PBEsol gives CeNiHg (space group No. 189) a heat of formation of -0.35 eV/atom.